DFT results

## Mg4HfSnO8 (C2/m, No. 12)
r2SCAN results
electron effective mass: 0.38 m0

## ordered Sc0.5In0.5N (R-3m, No. 166)
PBE results
electron effective mass: 0.71 m0

## LiAsCr4O8 (Imm2, No. 44)
r2SCAN results
electron effective mass: 0.84 m0

## Mg2Zn2S3Se (Amm2), +1% biaxial strain in the (100) plane
optB88-vdW results
electron effective mass: 0.19 m0

## Sn2GeSiO8 (Cmmm)
PBEsol results
electron effective mass: 0.23 m0

## CsP4F13 (I-4, No. 82)
PBE+D3(BJ) results
remark: doubtful
electron effective mass: 4.41 m0

## orthorhombic tridymite (silica) (C222_1, No. 20), -2% biaxial strain in the (001) plane
PBEsol results
electron effective mass: 0.54 m0
experimental value: SiO2 (amorphous): electron mass = 0.5 m_e (film, tunnelling effective mass, thermally grown thin oxide, Fowler-Nordheim tunnelling)

## ordered PbZr0.5Ti0.5O3 (P4/mmm, No. 123)
PBEsol results
remark: doubtful
electron effective mass: 0.74 m0